Calculated properties

At the HSE06 ΔSCF on r2SCAN geometries level, an In atom (with a share of the trapped electrons; neighbours O at 2.16, 2.18, 2.22, 2.33 and 2.50 Å; nearest metal In at 2.90 Å; 1.94 Å from the defect) at an O vacancy (charge 0; the missing O was bonded to 3 In; nearest metals In at 1.9 Å, In at 1.9 Å, In at 2.5 Å, In at 3.0 Å and Ga at 3.4 Å) in amorphous In-Ga-Zn oxide (In:Ga:Zn = 3:2:1) (remark: not checked against measurements; a learned potential made the glass) shows a core-electron binding energy shift ΔCEBE of In 3d from the In mean in the defect-free film of -0.34 eV.
According to LAK ΔSCF on r2SCAN geometries, an In atom (neighbours O at 2.14, 2.15, 2.16 and 2.26 Å; H at 1.79 Å; nearest metal Zn at 3.04 Å; 1.79 Å from the defect) at an O vacancy holding one H (charge +1; as H on metal; the missing O was bonded to 4 In; nearest metals In at 2.0 Å, In at 2.4 Å, In at 2.4 Å, In at 2.9 Å and In at 3.4 Å) in amorphous In-Zn oxide (In:Zn = 5:1) (remark: not checked against measurements; a learned potential made the glass; without the cell's charged background, about 0.2 eV higher per unit of positive charge) has a core-electron binding energy shift ΔCEBE of In 3d from the In mean in the defect-free film of 0.19 eV.
At the HSE06 ΔSCF level, an In atom (bonded to 5 O at 2.07 to 2.43 Å; 2.5 Å from the defect's centre; 3.1 Å into the amorphous In2O3 from the interface) at an O vacancy (charge +2; 1.3 Å into the amorphous In2O3 from the interface) in a stack of amorphous HfO2 on amorphous In2O3 (remark: atoms' shifts narrowly missed their lab check; one small model of the interface; includes a wider rearrangement of the stack) shows a XPS binding-energy shift of In 3d from the same atom's defect-free value of 0.70 eV.
At the r2SCAN ΔSCF level, an In atom (with a share of the trapped electrons; neighbours O at 2.15, 2.17, 2.21 and 2.27 Å; nearest metal In at 3.02 Å; 1.74 Å from the defect) at an O vacancy holding one H (charge -1; as H on metal; the missing O was bonded to 4 In; nearest metals In at 1.7 Å, In at 2.3 Å, In at 2.4 Å, In at 2.7 Å and In at 3.2 Å) in amorphous In-Ga oxide (In:Ga = 3:1) (remark: not checked against measurements; a learned potential made the glass; it may ionize in a larger cell; metals trap two of the electrons, and in HSE06 such forms are almost never as stable as charge +1; without the cell's charged background, about 0.2 eV higher per unit of positive charge) shows a core-electron binding energy shift ΔCEBE of In 3d from the In mean in the defect-free film of -0.61 eV.
According to r2SCAN ΔSCF, an In atom (neighbours O at 2.01, 2.15, 2.16, 2.19, 2.35 and 2.37 Å; nearest metal In at 3.01 Å) in a-In–Ga–Zn–O with cation ratio In:Ga:Zn = 2:3:1 (quenched structure 6, no defects) (remark: not checked against measurements; a learned potential made the glass) has a core-electron binding energy shift ΔCEBE of In 3d from the In mean in the defect-free film of 0.04 eV.
According to LAK ΔSCF on r2SCAN geometries, an In atom (with a share of the trapped electrons; neighbours O at 2.14, 2.17, 2.24 and 2.24 Å; nearest metal In at 3.09 Å; 1.69 Å from the defect) at an O vacancy (charge 0; the missing O was bonded to 4 In; nearest metals In at 1.7 Å, In at 2.0 Å, In at 2.3 Å, In at 2.7 Å and In at 3.4 Å) in a-In₂O₃ (remark: not checked against measurements; a learned potential made the glass) has a core-electron binding energy shift ΔCEBE of In 3d from the In mean in the defect-free film of -0.20 eV.
At the HSE06 ΔSCF on r2SCAN geometries level, an In atom (neighbours O at 2.10, 2.11, 2.17, 2.27 and 2.35 Å; H at 1.89 Å; nearest metal Ga at 3.16 Å; 1.89 Å from the defect) at an O vacancy holding one H (charge +1; as H on metal; the missing O was bonded to 3 In and 1 Ga; nearest metals In at 2.2 Å, In at 2.2 Å, In at 2.2 Å, Ga at 2.3 Å and Ga at 4.0 Å) in a-InGaO (In:Ga = 2:1) (remark: not checked against measurements; a learned potential made the glass; without the cell's charged background, about 0.2 eV higher per unit of positive charge) shows a core-electron binding energy shift ΔCEBE of In 3d from the In mean in the defect-free film of 0.02 eV.
At the HSE06 ΔSCF on r2SCAN geometries level, an In atom (neighbours O at 2.13, 2.13, 2.18, 2.21 and 2.23 Å; H at 1.86 Å; nearest metal Ga at 3.13 Å; 1.86 Å from the defect) at an O vacancy with one H 4.1 Å away (charge -1; as H on metal; the missing O was bonded to 3 In and 1 Ga; the metals nearest to the vacant site are In at 1.6 Å, In at 1.7 Å, In at 2.5 Å, In at 3.3 Å and In at 3.4 Å) in amorphous In-Ga-Zn oxide (In:Ga:Zn = 4:1:1) (remark: not checked against measurements; a learned potential made the glass; it may ionize in a larger cell; metals trap two of the electrons, and in HSE06 such forms are almost never as stable as charge +1; without the cell's charged background, about 0.2 eV higher per unit of positive charge) shows a core-electron binding energy shift ΔCEBE of In 3d from the In mean in the defect-free film of -0.25 eV.